Calculated properties

crystal, space group, functional, result, measured
Ra3Co(CN)3, "P63/m, no. 176", r2SCAN, density 6.11 g/cm³; decomposition energy (negative if stable) -90 meV atom⁻¹; cohesive energy (E_coh) 5.25 eV atom⁻¹, -
ScTaN2, P63/mmc, r2SCAN, density 9.83 g/cm³; decomposition energy (negative if stable) -77 meV atom⁻¹; cohesive energy (E_coh) 7.26 eV atom⁻¹; density of states at the Fermi level 0.01 per eV per atom, -
LiSc2Pt2, "P4/mbm, no. 127", r2SCAN, density 8.67 g/cm³; decomposition energy (negative if stable) 55 meV atom⁻¹; cohesive energy (E_coh) 5.21 eV atom⁻¹; density of states at the Fermi level 0.64 per eV per atom, -
ZnPtO3, "R3c, no. 161", r2SCAN+rVV10, density 9.77 g/cm³; cohesive energy (E_coh) 4.31 eV atom⁻¹, -
kotoite-type Mg3(BO3)2, -, r2SCAN, density 3.10 g/cm³; decomposition energy (negative if stable) -11 meV atom⁻¹; cohesive energy (E_coh) 6.03 eV atom⁻¹, "density = 3.04 g/cm³ (kotoite, given as specific gravity)"
M'-LuTaO4, P2/c, r2SCAN, density 9.77 g/cm³; decomposition energy (negative if stable) -64 meV atom⁻¹; cohesive energy (E_coh) 7.47 eV atom⁻¹, LuTaO4 (phase not stated): density = 9.75 g/cm³
Cu2ZnGeSe2S2, Pmn21, r2SCAN, density 5.03 g/cm³; decomposition energy (negative if stable) 7 meV atom⁻¹; cohesive energy (E_coh) 3.50 eV atom⁻¹, -
CuAuSe3, "C2/c, no. 15", r2SCAN, density 6.73 g/cm³; decomposition energy (negative if stable) 135 meV atom⁻¹; cohesive energy (E_coh) 2.98 eV atom⁻¹; density of states at the Fermi level 0.15 per eV per atom, -
Sr2SnBi2, "Cmc21, no. 36", r2SCAN+rVV10, density 6.59 g/cm³; cohesive energy (E_coh) 3.26 eV atom⁻¹, -
Hf3CSb, "Pm-3m, no. 221", r2SCAN, density 12.16 g/cm³; decomposition energy (negative if stable) 399 meV atom⁻¹; cohesive energy (E_coh) 6.24 eV atom⁻¹; density of states at the Fermi level 0.81 per eV per atom, -
Sr6Nb7O21, "R-3, no. 148", r2SCAN, density 5.54 g/cm³; decomposition energy (negative if stable) 4 meV atom⁻¹; cohesive energy (E_coh) 6.52 eV atom⁻¹; density of states at the Fermi level 0.22 per eV per atom, -
CaAgVO4, "Pnma, no. 62", r2SCAN, density 4.50 g/cm³; decomposition energy (negative if stable) -11 meV atom⁻¹; cohesive energy (E_coh) 5.41 eV atom⁻¹, -